First-principles data

## LiLu2RuO6 in P21/c
DFT-HSE06 results
shortest Lu–neighbor distance in the first coordination shell: 2.183 Å
distance from lutetium to the furthest atom in its first coordination sphere: 2.797 Å

## Lu1 Se4 Ta1 in #13
DFT-HSE06 results
shortest Lu–neighbor distance in the first coordination shell: 2.839 Å
distance from lutetium to the furthest atom in its first coordination sphere: 3.042 Å